DFT results

hydroxylated m-HfO2(-111) surface with terminal OH, bridging OH and H2O coverages of 2.3, 2.3 and 2.3 nm⁻², surface O atom (bonded to 2 Hf, and to C of the adsorbate; 1.0 Å below the adsorbate-free surface's top heavy atom) beside intact adsorbed hexafluoroacetylacetone (enol), coverage 0.76 per nm² by r2SCAN+rVV10 (remark: at best metastable, as a reacted form is lower; a bond of the surface opens) -> minimum bond distance r_min(O–Hf) 2.16 Å, length of the longest oxygen–hafnium bond 2.20 Å, O(surface)-C(adsorbate) bond distance 1.39 Å